First-principles data

Formula & Space group & Case & Functional & Remark & Result \\
\hline
4H-SiC & P63mc, #186 & N at an interstitial site, +1 charge state in 4H, slightly distorted from Cs to C1 symmetry & r2SCAN & - & bond length N-C (at the defect) 1.323 Å; net spin moment 0 μB \\
a-InGaZnO4 with OH coverage of 6.9 nm⁻² & - & N atom (bonded to 2 C and Zr; accepting an H bond from O) of intact adsorbed ZrCp(NMe2)3, surface coverage 0.86 nm⁻² & r²SCAN+rVV10 & one small patch, and a learned potential made the glass; the surface is metastable, as it has a lower form; at best metastable, as a reacted form is lower & bond length N-C 1.46 Å; bond length N-Zr 2.14 Å; hydrogen-bond length from H to its acceptor (accepted from O) 2.10 Å; height above the adsorbate-free surface's top heavy atom 0.2 Å \\